Computed values

* HoB2 (space group P6/mmm), -2% biaxial strain in the (0001) plane: DFT (LDA) mean Fermi velocity 0.709 10⁵ m/s, largest spin moment on one atom 4.057 μB
* AgLaO2 (space group #141): SevenNet-0 (machine-learned potential) volume 16.9 Å³/atom
* HfSe2, 2D sheet: PBE0@PBE calculated band gap 1.90 eV
* ordered InSe0.75S0.25 (space group #156): PBEsol+D3 (remark: doubtful: the gap is so narrow that the bands may be inverted) electron effective mass 0.06 m_e